At the r²SCAN+rVV10 level, a surface Al atom (bonded to F and 4 O, and to N of the adsorbate; 1.6 Å below the adsorbate-free surface's top heavy atom) beside intact adsorbed trisilylamine on amorphous Al₂O₃ with a surface fluorine density of 7.2 nm⁻² (surface coverage 0.90 nm⁻²) (remark: one small patch, and a learned potential made the glass; the surface is metastable, as it has a lower form) shows a bond length Al-F of 1.82 Å, a shortest bond length Al-O of 1.84 Å, a longest bond length Al-O of 2.22 Å and a bond length Al-N (to the adsorbate) of 2.05 Å.
At the r²SCAN+rVV10 level, a surface Al atom (bonded to F and 3 N; 1.6 Å below the surface's top heavy atom; one of 6 alike) of AlN(10-10), with one F on each top Al and one H on each top N shows a bond length Al-F of 1.66 Å and a bond length Al-N of 1.89 Å.